Simulation summary

The point defect V_Si in quartz (silicon(IV) oxide) (P3₂21) (charge -3, spin 1/2, about C1 symmetry, nucleus: O with 1 Si at 1.61 Å, with the most spin) was studied in DD-PBE0 on HSE06 geometries (remark: HSE06, which gave the structure, may spread the hole too far), where its ¹⁷O Fermi contact term equals -83.7 MHz, its anisotropic ¹⁷O hyperfine coupling constant b (A∥ = a + 2b) equals -118 MHz, its nuclear quadrupole coupling constant of ¹⁷O equals -13.0 MHz and its ∫(ρ↑ − ρ↓) dV over the atom's Voronoi cell equals 0.782 electrons.
the elementary step *Al(N(CH₃)₂) + *H → *Al + *HN(CH₃)₂ on the Al/Co termination of CoAl(110) was studied in RPBE//rev-vdW-DF2 (remark: this method puts whole depositions too far uphill), where its reaction energy at infinite separation of the adsorbed species equals 1.37 eV.
Within ωB97M(2)//PBE0-D3(BJ), the gas-phase reaction SnMe(NMe2)3 → Sn(NMe2)3 + Me is found to have a bond strength as the dissociation enthalpy at T = 298 K of 269.5 kJ/mol.
layered hexagonal GaN alloyed with Zn and Zr (16.7% and 16.7% of the cation sublattice, respectively), flat layers imposed (fully relaxed Ga₃₂Zn₈Zr₈N₄₈ supercell, one special quasi-random structure) was studied in HSE06 on r2SCAN+rVV10 geometries (remark: not checked against measurements), where its E − E_wz equals 278.7 meV per formula unit.
the gas-phase dissociative ionization e⁻ + BCl3(OMe2) → BCl3 + Me2O⁺ + 2 e⁻ was studied in PBE0-D3(BJ)//ωB97X-D3(BJ) (remark: not checked against measurements), where its thermodynamic threshold energy at 0 K equals 10.07 eV.
Within rev-vdW-DF2//r2SCAN+rVV10, the reaction Ru(EtCp)2 → C14H17Ru* + H* (by C-H scission; Ru(EtCp)2 = bis(ethylcyclopentadienyl)ruthenium) at a full inhibitor layer of 1-hexyne (bound by BuCCH → C6H9* + ½ H2; 6.3 per nm²), less one molecule per cell, on bare Ru(0001) (1.57 nm² cell) (remark: not checked against measurements) is found to have a transition-state level, with the zero of energy at the separated reactants of 2.40 eV, an activation energy E_a referenced to the adsorbed state of 2.95 eV, a TS energy on the inhibited surface relative to that on the uninhibited surface, each at its best site of 4.23 eV and a reaction energy to the adsorbed products, relative to the separated reactants of 2.21 eV.
Within ωB97M-V/SMD//B3LYP-D4 with 12 explicit outer waters, [RuO(OH)₄](aq) + HF(aq) = [RuO₂F(OH)(H₂O)](aq) + H₂O (remark: not checked against measurements, and ωB97M-V/SMD's mean absolute error on binding constants is 1.8 log units; a structure keeps a stray imaginary mode) is found to have a base-10 logarithm of the equilibrium constant at 25 °C of -0.1 and a ΔG°_rxn(25 °C) of 0.5 kJ/mol.
Within r2SCAN, Pca2₁ ZrO₂ with 6.25% Ti on the cation sites ((111) layer under equibiaxial strain of +1%, one Zr₃₀Ti₂O₆₄ special quasi-random cell, domain-wall-free polarization reversal through the tetragonal phase) (remark: the same calculation in r2SCAN+rVV10 missed its lab check; real films switch at far lower fields) is found to have an intrinsic coercive field from max. dE/dP along the path, forward switching of 6.9 MV/cm and an E_c,int from the path's maximum slope, backward direction of 9.8 MV/cm.
Within B2GP-PLYP-D3(BJ)//ωB97X-D3(BJ), gaseous AcOnBu (name: butyl acetate) (remark: not checked against measurements; not a one-electron transition, so may not be a spectrum's first strong band; the ion is at best metastable) is found to have a VDE (anion optimizes to a loose complex of fragments) of 4.00 eV.
The point defect C_Al in aluminium antimonide (AlSb) was studied in HSE06 (remark: spin-orbit coupling matters here, and is left out; this method missed its lab check), where its (1+/0) donor level above the valence band equals 0.73 eV, its (1+/0) donor level below the conduction band equals 1.03 eV, its (0/1-) acceptor level above the valence band equals 1.10 eV and its (0/1-) acceptor level below the conduction band equals 0.66 eV.
single Ti atom on unsupported graphene with a six-carbon hole (one ring) functionalized with F, one per rim atom on all 6 rim atoms was studied in rev-vdW-DF2 on r2SCAN+rVV10 geometries (remark: the same calculation in r2SCAN+rVV10 missed its lab check; a lower state that displaces an atom of the sheet isn't counted), where its −ΔE_ads at the most stable site, relative to the free atom equals 2.15 eV and its energy relative to an adatom on the pristine sheet at its deepest site equals -0.39 eV.
A single N vacancy at the (112̄0) PSF in aluminium nitride (AlN) (P6₃mc) (R = 1/2[11̄01], q = +1) was studied in PBEsol on r2SCAN geometries (remark: not checked against measurements), where its segregation energy at the site closest to the fault plane (negative = bound) equals -0.446 eV.
Within transition-state theory on r2SCAN+rVV10, the ligand transfer F* + TiCl4 → Cl* + TiFCl3, which hands Cl to a top Al atom (originally bonded to 5 F) on α-AlF₃, (112̄0) surface (1.39 nm² slab cell) (remark: this method missed its lab check on barriers; a higher saddle may lie on the way; a ligand has nearly transferred in the adsorbed state; a lower path may exist; the products lie above the transition state) is found to have a log10 k (k in s⁻¹) at 150 °C, starting from the adsorbed state of 7.4, a log10 k (k in s⁻¹) at 250 °C, starting from the adsorbed state of 8.2 and a log10 k (k in s⁻¹) at 350 °C, starting from the adsorbed state of 8.8.
Within ωB97M-V/C-PCM//B3LYP-D4, the aqueous-phase Si-H cleavage reaction between HF and the SiH(GeH₃)F-H cluster representing SiGe (explicit solvation by 3 further H2O, 1 mol dm⁻³ etchant, by an associative mechanism) (remark: this method missed its lab check; the change with temperature is unreliable) is found to have a log₁₀(k_TST/s⁻¹) per bond (80 °C, [etchant] = 1 M) of 1.0.
Within HSE06, wurtzite AlN with Sc on 29.2% of the cation sites (stress-free, one quasi-random Al34Sc14N48 cell) (remark: the same calculation in r2SCAN+rVV10 missed its lab check) is found to have a basal-plane high-frequency permittivity ε_∞,11, 3 ∥ c of 4.67 and an ε_zz^∞ (z ∥ c) of 4.87.
The point defect Ru_Hf in monoclinic hafnium(IV) oxide (charge 0, spin 1, about C1 symmetry, nucleus: O with 1 Ru at 1.98 Å and 2 Hf at 2.12 to 2.17 Å, 1.98 Å from the atom with the most spin) was studied in r2SCAN on HSE06 geometries (remark: in a test radical the isotropic part was over 25% off the all-electron value), where its ¹⁷O Fermi contact term equals -6.56 MHz and its anisotropic ¹⁷O hyperfine coupling constant b (A∥ = a + 2b) equals -8.02 MHz.
Within r2SCAN, interstitial H near the Si(001)/Si₃N₄ interface (2.1 Å on the Si side of interface 1, coordinated by 1 Si at charge +1 and by 1 Si at charge -1) (remark: one site in one model; its depth differs with its charge; the same calculation in HSE06 missed its lab check) is found to have a U_eff = E(q+1) + E(q−1) − 2E(q) at q = 0 of 0.73 eV.
Within r2SCAN+rVV10//rev-vdW-DF2, the reaction CH3CHNCH3* → CH3CNCH3* + H* on Al/Rh-terminated RhAl(110) (remark: not checked against measurements) is found to have a reaction energy at infinite separation of the adsorbed species of -0.61 eV.
the surface reaction AlHI₂_ads → AlHI_ads + I_ads on NiAl(110), Al/Ni termination was studied in RPBE//rev-vdW-DF2 (remark: this method puts whole depositions too far uphill), where its reaction energy at infinite separation of the adsorbed species equals -0.07 eV.
Within r2SCAN+rVV10, an F atom (bonded to W, and to Al of the surface; one of 3 alike) of intact adsorbed WF6 on amorphous Al2O3 with 7.2 F per nm² (coverage 0.90 per nm²) (remark: one small patch, and a learned potential made the glass; the surface is metastable, as it has a lower form; a bond of the surface opens) is found to have a bonded F–W distance of 2.01 Å, an adsorbate–surface F–Al bond length of 2.00 Å and a height z (z = 0 at the top heavy atom of the adsorbate-free surface) of -1.5 Å.
Within HSE06-D3(BJ)//r2SCAN+rVV10, the reaction Hf* + 4 F* + HCl(g) → HfF3Cl(g) + HF(g) at the added Hf atom (originally bonded to 6 F) on (100) HfF₄ with one additional HfF₄ unit (1.52 nm² slab cell) (remark: r2SCAN+rVV10 missed its lab check on which materials etch) is found to have a ΔE_rxn per atom removed (overall reaction) of 1.81 eV.
the surface reaction cyclo[CH₂CH₂CH₂CH₂CH](ads) → cyclo[CH₂CH₂CH₂CHCH](ads) + H(ads) on IrSi(011) (Si termination, b < a < c setting) was studied in harmonic transition-state theory on rev-vdW-DF2 (remark: this method missed its lab check on barriers), where its lg(k_fwd/s⁻¹) at 200 °C equals 3.8, its lg(k_fwd/s⁻¹) at 300 °C equals 5.4, its lg(k_fwd/s⁻¹) at 400 °C equals 6.5 and its log10(k_rev/s⁻¹) at 300 °C, per site at unit coverages equals 8.2.
the surface species SiI₃OCH(CH₂N(CH₃)₂)(CH₃) on mixed-terminated (Ni/Si) NiSi(111) was studied in rev-vdW-DF2, where its adsorption-induced change in zero-point energy equals 0.05 eV, its adsorbate net charge from Bader charge analysis equals -0.14 e, its change in work function due to adsorption of one adsorbate per 1.54 nm² equals -0.59 eV and its highest harmonic vibrational frequency of the adsorbate equals 3055 cm-1.
Within r2SCAN+rVV10, initially bare bixbyite In2O3(111), after replacing 10.1 O per nm² by S (1.78 nm² slab cell) (remark: a rebuilt layer, which a real surface needn't reach) is found to have a q_S from Bader charge analysis, averaged over added S with 3 In in the first coordination shell of -0.88 e and a mean bonded S-In interatomic distance, added S attached to 3 In of 2.484 Å.
Within transition-state theory on optB88-vdW//r2SCAN+rVV10, bis(ethylbenzene)molybdenum adsorbed on non-crystalline TiO₂ with 4.1 surface OH groups per square nanometer (in-plane cell area 1.46 nm², pressure of the gas 10 Pa) (remark: not checked against measurements; an electron probably moves on adsorption; one patch of a glass that a learned potential made; the adsorbed molecule is an ion) is found to have a log10 of the equilibrium fractional coverage by the intact molecule at 250 °C, ignoring reactions of 0.0.
Within rev-vdW-DF2, the reaction C2H2* + O* → CHC* + OH* on Ir(211) is found to have a carbon-hydrogen distance in the activated complex (bond being broken) of 1.60 Å, a d_TS(H-O), forming bond of 1.08 Å, an absolute value of the transition-state imaginary frequency, frozen slab of 420 cm-1, a q_ads(TS), net Bader charge of -0.92 e and a ZPVE correction to the forward barrier height of -0.13 eV.
A Hf atom (in C6H18HfN3; bonded to 3 N, and to 2 Ge of the surface) of the adsorbed product of the step Hf(NMe2)4 → Hf(NMe2)3* + NMe2* on clean Ge(100)-p(2×2) with buckled dimers (0.78 nm⁻² coverage) was studied in r2SCAN ΔSCF on r2SCAN+rVV10 geometries (remark: its lab check passed, but had no case like this; its calibration, in a metal, may not carry over; the product may have lower forms; less sure, as electrons probably drifted into a level that the hole pulls down; less sure for a transition metal in a compound), where its Hf 4f7/2 XPS binding energy referred to the vacuum level of the surface before adsorption and calibrated to a single measured peak equals 20.70 eV.
the gas-phase dissociative electron attachment e⁻ + RuI4 → RuI3 + I⁻ was studied in B2GP-PLYP-D3(BJ)//ωB97X-D3(BJ) (remark: not checked against measurements; the double hybrid and the other functionals disagree), where its thermodynamic threshold energy at 0 K equals -0.51 eV.
C14 WBe2 (P63/mmc) (r2SCAN structure) was studied in PBEsol, where its specific Sharvin conductance, (0001) plane equals 0.523 ×10¹⁵ S/m², its specific Sharvin conductance, (101̄0) plane equals 0.397 ×10¹⁵ S/m², its specific Sharvin conductance, (112̄0) plane equals 0.403 ×10¹⁵ S/m² and its specific Sharvin conductance, (101̄1) plane equals 0.431 ×10¹⁵ S/m².
InGaZnO4 (R3m) with La on 25% of the Zn sites (3.1×10²¹ cm⁻³) (crystal with Ga and Zn in separate layers, periodic array of neutral dopants, at the undoped r2SCAN lattice, no spin-orbit coupling) was studied in r2SCAN (remark: not checked against measurements; the valence band edge is ill-defined), where its doping shift ΔE_v of the lowest-energy component of the split VB edge equals -1.014 eV, its weight of the lowest split VBM level in the spectral function equals 9 %, its doping-induced shift of the second-lowest VBM-derived level equals -0.876 eV, its spectral weight of the second-lowest sublevel of the split valence band edge equals 17 %, its shift on doping of the third-lowest level into which the valence band edge splits equals -0.496 eV and its spectral weight of the third-lowest level into which the valence band edge splits equals 38 %.
an isolated pair of neutral Mn and Ir atoms (lowest electronic state found, head-on collision, by centre-of-mass energy) was studied in scalar-relativistic CCSD(T) (remark: not checked against measurements; lacks spin-orbit coupling, which matters here), where its distance of closest approach r_0 at E = 10 eV equals 1.494 Å, its distance of closest approach r_0 at E = 30 eV equals 1.294 Å and its distance of closest approach r_0 at E = 100 eV equals 1.066 Å.
the aqueous half-reaction [Fe(C2H9N2)(OH)(H2O)4]³⁺ + e⁻ ⇌ [Fe(C2H8N2)(H2O)4]²⁺ + H2O (ligand, in any protonation state: ethylenediamine) was studied in r2SCAN-D4/SMD//B3LYP-D4 with 12 explicit outer waters (remark: the method's mean absolute error on like measurements is 0.30 V), where its standard redox potential (vs. SHE) equals 0.26 V.